{"formula": "HfSn2S4Se2", "sg": "P-3m1", "xc": "r²SCAN+D3(BJ)", "density ρ [g/cm3]": 5.423, "⟨d_NN⟩ [Å]": 2.596, "length of lattice vector a [Å]": 3.703, "lattice constant c [Å]": 18.11, "average distance from the Sn site to its 6 nearest neighbors [Å]": 2.630}
{"formula": "Mg8Ni3Rh", "sg": "C2/m", "xc": "r²SCAN", "density ρ [g/cm3]": 3.953, "⟨d_NN⟩ [Å]": 2.625, "length of lattice vector a [Å]": 8.703, "lattice parameter b [Å]": 8.708, "lattice constant c [Å]": 5.685, "β angle of the conventional unit cell [°]": 112.6}